Computed values

Al2NP in R3m, (11-20) surface, 6.9 Å film
functional: PBEsol+D3(BJ)
electron affinity (EA): 3.95 eV

WMoTe4 in Cm, atomically thin sheet, 2 ML
functional: revTPSS
remark: doubtful
electron affinity (EA): 3.86 eV

Ga4Te2SeS, atomically thin sheet
functional: DFT-LDA
remark: doubtful
electron affinity (EA): 4.19 eV

NaO3Br (0 0 1) in P213, 13.3 Å thick
functional: DFT (PBE)
electron affinity (EA): 2.09 eV

Ge2Sb2S5 in P-3m1, atomically thin sheet, 1-layer
functional: rev-vdW-DF2
electron affinity (EA): 5.08 eV

scrutinyite-type stannic oxide (1 0 0), 7.2 Å thick
functional: DFT (PBE)
electron affinity (EA): 6.69 eV
expt.: SnO2 (P42/mnm): electron affinity = 4.8 eV

MgZnO2 (11-20) in P3m1, 4.9 Å thick
functional: HSE06@PBE
electron affinity (EA): 3.25 eV

BaLiTeF in P4/nmm, (100) surface, 6.7 Å film
functional: PBE0@PBE
electron affinity (EA): 1.71 eV

orthorhombic LISe (0 1 0), 12.8 Å thick
functional: PBE0@PBE
electron affinity (EA): 3.73 eV

rock salt barium sulphide (1 1 0) in Fm-3m, 13.7 Å thick
functional: PBEsol+D3(BJ)
electron affinity (EA): 2.12 eV
expt.: BaS (cubic, Fm-3m): electron affinity = 0.84 eV (800 K)

rubidium sulphide (Rb2S) in Pnma, (0 1 0) slab, 7.6 Å thick
functional: PBE0@PBE
electron affinity (EA): 0.98 eV

O1-NiO2 in P-3m1, sheet, 4 layers
functional: PBE+D3(BJ)
electron affinity (EA): 7.09 eV

rock salt magnesia (0 0 1), 10.5 Å thick
functional: PW91
electron affinity (EA): 1.69 eV
expt.: MgO (rocksalt, Fm-3m): electron affinity = 0.85 eV (300 K)

zinc-blende SiGe in F-43m, (110) surface, 9.9 Å film, hydrogen-capped
functional: DFT (PBE)
electron affinity (EA): 3.44 eV

CaH2O2, F substituting for O in a sheet, 12.5% F
functional: WC
electron affinity (EA): 1.08 eV

MgZnI4 in P2/m, sheet, 1 layer
functional: DFT-LDA
electron affinity (EA): 4.49 eV

Janus SnSSe in P3m1, sheet, 1 layer
functional: r2SCAN+D3(BJ)
remark: doubtful
electron affinity (EA): 5.09 eV

ZnSnAsSb in R3m, (11-20) surface, 4.3 Å film
functional: r2SCAN meta-GGA
electron affinity (EA): 4.24 eV

SrZnO2 in Pnma, (001) surface, 16.9 Å film
functional: vdW-DF-C09
electron affinity (EA): 2.95 eV

ilmenite CdSnO3 in R-3, (11-20) surface, 11.0 Å film
functional: r2SCAN+D3(BJ)
electron affinity (EA): 5.43 eV

ilmenite-type LN (0001) in R-3, 18.5 Å thick
functional: DFT-LDA
electron affinity (EA): 3.02 eV
expt.: LiNbO3 (R3c): electron affinity = 1.5 eV

3R-molybdenum(IV) selenide in R3m, atomically thin sheet, 4 ML
functional: DFT (PBE)
remark: doubtful
electron affinity (EA): 3.93 eV

Bi4SSe5 in C2/m, atomically thin sheet, 2 ML
functional: r2SCAN+D4
electron affinity (EA): 5.04 eV

GeBi2Te4 in R-3m, atomically thin sheet, 2 ML
functional: r2SCAN+rVV10
electron affinity (EA): 4.18 eV

rock salt scandium mononitride (0 0 1) in Fm-3m, 4.5 Å thick
functional: PBE+D2
electron affinity (EA): 2.85 eV

Tl2TiF6 (11-20) in P-3m1, 8.8 Å thick
functional: r2SCAN meta-GGA
electron affinity (EA): 4.10 eV

InAlAsSb (11-20) in P3m1, 8.6 Å thick
functional: DFT (PBEsol)
electron affinity (EA): 3.91 eV

GaAlN2 in P3m1, (11-20) surface, 4.7 Å film
functional: HSE06@PBE
electron affinity (EA): 3.49 eV

R8 elemental silicon (10-11), H-capped slab of thickness 10.5 Å
functional: LAK
electron affinity (EA): 3.64 eV

GaAsP2 in Cm, atomically thin sheet, 1-layer
functional: optB88-vdW
remark: doubtful
electron affinity (EA): 5.32 eV

SnZnTe2 in R3m, atomically thin sheet, 1-layer
functional: PBE0@PBE
remark: doubtful
electron affinity (EA): 3.26 eV

As2Sb2SeTeS4, sheet
functional: DFT (PBEsol)
remark: doubtful
electron affinity (EA): 4.89 eV